First-principles data

| Compound | Case | Functional | Remark | Dipolar hyperfine coupling constant of ¹⁸¹Ta (T in A∥ = a_iso + 2T) [MHz] |
|---|---|---|---|---|
| monoclinic hafnium oxide | Ta in an interstitial position (Ta_i), charge -2, spin 1/2, about C1 symmetry, nucleus: Ta with 5 O at 2.12 to 2.22 Å and 3 Hf at 2.56 to 2.84 Å, part of the defect and with the most spin | HSE | transition-metal guests' couplings missed their lab check; this charge is never the stable one; the orbital term is left out, and may be large; the isotropic part lacks core polarization; in a test radical the isotropic part was over 25% off the all-electron value | 40.2 |
| diamond cubic silicon | Ta substitutional (TaSi), charge 0, spin 1/2, about D2d symmetry, nucleus: Ta with 4 Si at 2.51 Å, part of the defect and with the most spin | PBEsol on HSE06 geometries | transition-metal guests' couplings missed their lab check; the orbital term is left out, and may be large; the isotropic part lacks core polarization | -34.8 |